Re3Se4Cl in P-1, No. 2, freestanding sheet, layer number N = 1; PBE+D3(BJ); energy of formation: -0.38 eV per atom
LaScSi(100) surface in I4/mmm, No. 139, film thickness 8.7 Å; PBE; work function: 2.97 eV